With LC-ωPBE-D3(BJ)/SMD//B3LYP-D4, we obtain for the aqueous cleavage of the Si-O bond of Si(CH3)2-O in the ring Si(CH3)2O(SiH2O) (a cluster model of a low-k organosilicate) by acid hydrolysis with H3O⁺ (3 additional explicit waters, etchant concentration 1 mol/L, direct mechanism with no adduct formation, alternative to the lowest-energy path located) (remark: this method missed its lab check; probably too high, as the hydronium must stay beside the bond) an activation free energy at 25 °C (largest rise from the reactants or any earlier minimum) of 56.7 kJ mol⁻¹.
Calculations on the O recoil in ZnGaInO4 (layered, Ga/Zn-ordered structure, axes b < a < c, bonded to 2 Ga and 2 Zn, 182-atom cell at 0 K, kicked about 3° off [010], 33° from pointing at a bonded neighbour, on a line that passes 0.2 Å from the O atom 3.3 Å ahead, one trajectory after a recoil of 17.2 eV) with r2SCAN molecular dynamics (remark: may be off, as a trajectory didn't conserve energy well) yield a PKA displacement at t = 314.51 fs of 3.84 angstrom and a PKA displacement at t = 468.26 fs of 3.73 angstrom.
With rev-vdW-DF2 on r2SCAN+rVV10 geometries, we obtain for the reaction Si-O + H2S → Si-SH + H-O of one molecule with one Si-O bond in Si40O40N18C10H14 model of amorphous SiOCN with 11 at.% hydrogen (at one 1.68 Å bond picked for a low product, with the attacked Si bonded to 2 O, 1 N and 1 C, and the leaving O to 2 Si at an angle of 153° to the bond) (remark: not checked against measurements; the glass is a bond-switching model) an insertion energy of the intact molecule from the gas phase to a site beside the bond in the empty glass of -0.63 eV.
Calculations on the band of the C-H stretch of CH bonded to two C and three Mo (mixed with the C-H stretch of CH bonded to two C, Mo and Pt; the higher in wavenumber of 2 such; one mode per cell) at the reacting site after the step Pt(MeCp)Me3 → Pt(MeCp)Me2* + Me* on Mo(110) (clean) (in-plane cell area of 1.1 nm²) with r2SCAN+rVV10 (remark: such values missed their lab check in r2SCAN+rVV10; other bonds also changed, which the equation doesn't show; the product may have lower forms) yield a harmonic normal-mode frequency of 3017 1/cm, an anharmonic frequency (Morse estimate) of 2877 1/cm and a vibrational wavenumber in the harmonic approximation with hydrogen exchanged for deuterium of 2219 1/cm.
With DFT-r2SCAN, we obtain for the N-Al pair (NO–AlY) in cubic Y2O3 (charge +3, C1 symmetry, local vibrational mode: the 2nd highest of 6) a mode kinetic energy fraction on O at 1.76 Å from the defect's Al of 0.44, a fractional contribution of the defect's aluminum atom to the kinetic energy of the mode of 0.39, a mode kinetic energy fraction on O at 1.77 Å from the defect's Al of 0.11 and an angle of the mode eigenvector to a ⟨110⟩ axis at the defect's aluminum atom of 6 degrees.
Calculations on splitting of chemisorbed CH3CH2CH3 into adsorbed CH3CH2CH2 and a hydrogen adatom on Si-terminated Mo5Si3(110) with harmonic transition-state theory on rev-vdW-DF2 (remark: this method missed its lab check on barriers) yield a 200 °C forward rate constant, log10(k/s⁻¹) of 2.1, a 300 °C forward rate constant, log10(k/s⁻¹) of 3.7, a 400 °C forward rate constant, log10(k/s⁻¹) of 4.8, a log10 of the reverse rate constant in s⁻¹ at 300 °C, per site at unit coverages of 2.1 and a log10 of the reaction probability per gas-surface collision at 300 °C of -8.7.
Calculations on the reaction SiHCl3* → SiCl3* + H* on Si-terminated TaSi2(10-12) precovered with 7.9 Br per nm² (1.53 nm² cell) with harmonic transition-state theory on optB88-vdW//rev-vdW-DF2 (remark: the same calculation in rev-vdW-DF2 missed its lab check on clean surfaces' barriers; the surface itself rearranges; the layer has a lower arrangement that the search missed; the barrier may be too high, as the path starts above the reactants' lowest state; the layer rearranges into a higher form than its reference, and a lower one may exist; may include a further rebuilding of the surface; may be too fast, as any rise to the separated fragments isn't counted) yield a 200 °C forward rate constant, log10(k/s⁻¹) of -9.7, a 300 °C forward rate constant, log10(k/s⁻¹) of -5.8 and a 400 °C forward rate constant, log10(k/s⁻¹) of -3.1.
Calculations on one impact of a neutral 50 eV Ar atom on clean Si(100)-p(2×2) asymmetric-dimer surface after addition of 13.5 F/nm² (incident along the normal, on a line that passes 1.99 Å from F 0.9 Å above the top and 1.23 Å from F 0.2 Å below the top, slab at 0 K) with r2SCAN molecular dynamics (remark: one trajectory, not a mean) yield a max. Ar depth relative to the highest host atom (positive below, negative above) of 3.04 angstrom, a minimum over time of the distance from the projectile to the nearest F atom of 1.62 angstrom, a minimum over time of the distance from the projectile to the nearest Si atom of 1.62 angstrom, a highest single-atom silicon recoil energy in the target of 9.74 eV and a highest single-atom fluorine recoil energy in the target of 10.22 eV.
With DFT-r2SCAN, we obtain for Ca interstitial in a-SiOCN with 11% H (in charge state 0, mean value across supercells) (remark: the glass is a bond-switching model) a Q_Bader(Ca) at the initial minimum of the migration path of 1.63 e, an initial-state total magnetic moment for migration of 0.0 Bohr magnetons, a closest-atom distance from Ca at the starting site for migration of 2.26 angstrom and a distortion energy of the amorphous matrix in the initial state of migration of 5.75 eV.
Calculations on a surface Hf atom (bonded to 6 O and H; 1.6 Å below the adsorbate-free surface's top heavy atom) beside the adsorbed product of the step O-SiH2(NEt2)* + H2O → O-SiH2(OH)* + HNEt2 (earlier: SiH2(NEt2)2 binds at O-H and loses NEt2 as HNEt2) on (-111)-oriented monoclinic HfO2 after surface hydroxylation (2.3 × 10¹⁴ terminal and 2.3 × 10¹⁴ bridging OH groups/cm²) (surface coverage 0.76 nm⁻²) with HSE06 ΔSCF on r2SCAN+rVV10 geometries (remark: its lab check passed, but had no case like this; the product may have lower forms; less sure for a transition metal in a compound) yield a Hf 4f7/2 BE shift from the substrate signal of 0.03 eV.
Calculations on a Ga atom (neighbours O at 1.91, 1.96, 1.97, 1.98 and 2.18 Å; H at 1.76 Å; nearest metal Zn at 2.91 Å; 1.76 Å from the defect) at interstitial H (charge -1; as H on metal; nearest metals Ga at 1.8 Å, In at 1.9 Å, Zn at 3.0 Å, In at 3.4 Å and In at 3.4 Å) in non-crystalline In–Ga–Zn oxide with [In]:[Ga]:[Zn] = 3:1:1 with DFT-r2SCAN (remark: not checked against measurements; a learned potential made the glass; usually not the lowest form at this charge; without the cell's charged background, about 0.2 eV higher per unit of positive charge; with the core hole its sign may differ) yield an initial-state chemical shift of the Ga 1s binding energy from its mean in the defect-free film of -0.05 eV and a defect-induced initial-state shift in the Ga 1s binding energy of the same atom of -0.05 eV.
Calculations on an O atom (bonded to 3 In at 2.09 to 2.26 Å) in amorphous In-Ga-Zn oxide (In:Ga:Zn = 2:3:1) (defect-free, quenched sample 5) with HSE06 on r2SCAN geometries (remark: such values missed their lab check; a learned potential made the glass) yield a C_Q (e²qQ/h) of ¹⁷O of -3.06 MHz.
With rev-vdW-DF2, we obtain for an ordered monolayer of the amine C4H11N (R-NH2 → RNH2*, R = butyl) on bare CoSi2(111), ending in a Si-Co-Si trilayer (2-molecule cell, 5.47 molecules/nm²) (remark: this kind of calculation missed its lab check; such changes were mostly too negative; not every molecule is bonded to the surface) a work function change upon coating of -2.73 eV.
Calculations on an O atom (bonded to 4 Zn; 3.84 Å from the defect) at interstitial H (charge +1; as a hydroxyl; nearest metals Zn at 2.2 Å, Zn at 2.4 Å, Zn at 2.6 Å, Zn at 2.7 Å and In at 2.8 Å) in a-In-Zn-O (cation ratio In:Zn = 1:5) with LAK on r2SCAN geometries (remark: such values missed their lab check; a learned potential made the glass) yield a C_Q (e²qQ/h) of ¹⁷O of -3.02 MHz.
Calculations on the reaction Si-Si + HBr → Si-Br + H-Si of one molecule with one Si-Si bond in amorphous Si40O70 (SiOₓ, x = 1.75) (avg. over 3 typical bond sites) with PBE0-D3(BJ) on r2SCAN+rVV10 geometries (remark: the same calculation in r2SCAN+rVV10 missed its lab check on reaction energies; the glass is a bond-switching model; many such bonds gave no path) yield a ΔrE relative to the infinitely separated molecule and glass, negative if exoergic of 1.19 eV.
Calculations on Mg and Ti co-doped wurtzite GaN (8.33% and 8.33% of cation sites, respectively) ((0001)-oriented film at -2% epitaxial strain, biaxial, one Ga40Mg4Ti4N48 special quasirandom structure, uniform switching through the hexagonal layered (h-BN-type) phase) with DFT-r2SCAN (remark: not checked against measurements) yield a transition-state energy for polarization switching, relative to the initial polar state of 563.0 meV per formula unit, a ΔE between final and initial polarization states, E_final − E_initial, with dopants kept on their original sites of 3.3 meV per formula unit and a ½ΔP on switching, c-axis component of 138.7 μC/cm².